HfTi3Fe4Sb4 (P-43m)
functional: r2SCAN
density: 7.80 g/cm³
energy above competing phases: 39 meV/atom
cohesive energy: 4.45 eV/atom
states at Fermi level: 0.38 per eV per atom

pyrochlore yttrium hafnate (Fd-3m)
functional: r2SCAN
density: 7.51 g/cm³
energy above competing phases: 34 meV/atom
cohesive energy: 7.55 eV/atom

Ti2ReCo2Be (P4/mmm)
functional: PBEsol
density: 9.32 g/cm³
energy above competing phases: 115 meV/atom
states at Fermi level: 0.75 per eV per atom

Hf2B3 (Cmcm)
functional: r2SCAN
density: 11.67 g/cm³
energy above competing phases: 7 meV/atom
cohesive energy: 7.21 eV/atom
states at Fermi level: 0.23 per eV per atom

TeO3 (P6322)
functional: r2SCAN+rVV10
density: 6.72 g/cm³
energy above competing phases: 68 meV/atom
cohesive energy: 3.71 eV/atom
experiment: TeO3 (α): density = 5.08 g/cm³

SrLa5Ga5HfO18 (P3)
functional: r2SCAN
density: 7.30 g/cm³
energy above competing phases: 15 meV/atom
cohesive energy: 6.17 eV/atom

ThHf6ZrO16 (P-42m)
functional: r2SCAN
density: 7.76 g/cm³
energy above competing phases: 90 meV/atom
cohesive energy: 7.72 eV/atom

Ta2Ni3Ge (P63/mmc)
functional: r2SCAN
density: 12.80 g/cm³
energy above competing phases: 27 meV/atom
cohesive energy: 5.99 eV/atom
states at Fermi level: 0.51 per eV per atom

Hf7SiO16 (F-43m)
functional: r2SCAN
density: 9.85 g/cm³
cohesive energy: 7.57 eV/atom

PbGa4O8 (C2/m)
functional: r2SCAN+rVV10
density: 6.64 g/cm³
energy above competing phases: 35 meV/atom
cohesive energy: 4.78 eV/atom

Tl7Ca2Cd12Te9F17 (P-4m2)
functional: r2SCAN
density: 6.38 g/cm³
energy above competing phases: 38 meV/atom
cohesive energy: 3.18 eV/atom

TiNbNH (P3m1)
functional: r2SCAN
density: 6.34 g/cm³
energy above competing phases: 62 meV/atom
cohesive energy: 5.61 eV/atom
states at Fermi level: 0.37 per eV per atom

Ca4Bi2O9 (P63/m)
functional: r2SCAN
density: 5.01 g/cm³
energy above competing phases: 84 meV/atom
cohesive energy: 4.74 eV/atom

Al2Si3C4O (P21)
functional: r2SCAN+rVV10
density: 3.15 g/cm³
energy above competing phases: 101 meV/atom
cohesive energy: 6.27 eV/atom

Sc4VCr7B8C4 (Amm2)
functional: r2SCAN
density: 5.18 g/cm³
energy above competing phases: 75 meV/atom
cohesive energy: 5.69 eV/atom
states at Fermi level: 0.40 per eV per atom

LuTc2AlC (Cmcm)
functional: r2SCAN
density: 8.95 g/cm³
energy above competing phases: 150 meV/atom
cohesive energy: 5.98 eV/atom
states at Fermi level: 0.47 per eV per atom

Ca2CdZnZr2Ti2O12 (P42)
functional: r2SCAN
density: 5.19 g/cm³
energy above competing phases: 47 meV/atom
cohesive energy: 6.17 eV/atom

rosiaite-type lead metaantimonate
functional: r2SCAN
density: 6.85 g/cm³
energy above competing phases: -82 meV/atom
cohesive energy: 4.32 eV/atom

TaAl (R-3m)
functional: r2SCAN
density: 10.64 g/cm³
energy above competing phases: 37 meV/atom
cohesive energy: 6.07 eV/atom
states at Fermi level: 0.64 per eV per atom

Th2Hf2Cu2O (I4/mmm)
functional: r2SCAN
density: 11.42 g/cm³
energy above competing phases: 176 meV/atom
cohesive energy: 5.86 eV/atom
states at Fermi level: 0.68 per eV per atom

SrNiTeO6 (P312)
functional: r2SCAN+rVV10
density: 5.23 g/cm³
energy above competing phases: -45 meV/atom
cohesive energy: 4.65 eV/atom

Ti6Ga2N (Fm-3m)
functional: r2SCAN
density: 5.49 g/cm³
cohesive energy: 5.03 eV/atom
states at Fermi level: 0.999 per eV per atom

Hf18Mo8B3 (C2/m)
functional: r2SCAN
density: 12.29 g/cm³
energy above competing phases: 36 meV/atom
cohesive energy: 6.35 eV/atom
states at Fermi level: 0.63 per eV per atom

AlWO4 (C2/m)
functional: r2SCAN
density: 7.69 g/cm³
energy above competing phases: -16 meV/atom
cohesive energy: 6.53 eV/atom
experiment: density = 7.69 g/cm³ (single crystal)